Calculated properties

The (001) surface of CrFeP (space group Pnma) (ending in Cr over P, from the bulk band edges) was studied in r²SCAN, where its ionization potential (IP) equals 4.36 eV.

The (10-12) facet of trigonal BiCoSeO6 (space group P-31c) (outermost layer 3 O, subsurface O, from the bulk band edges) was studied in r2SCAN+U, where its ionization potential (IP) equals 7.23 eV.